r2SCAN run on sinoite (Si2ON2), Li incorporated on the Si sublattice finished: Li displacement from the ideal lattice site, charge state +1 = 2.50 Å